## Al2CN2Ti5 in #160
r²SCAN results
D_calc: 4.40 g/cm³
E_hull (compound itself excluded from the hull): 3 meV per atom
cohesive energy of the solid: 6.01 eV per atom
density of states at the Fermi level: 0.46 per eV per atom

## Bi3Ca2Sr3 in #193
r²SCAN+rVV10 results
mean atomic volume: 35.2 Å^3/atom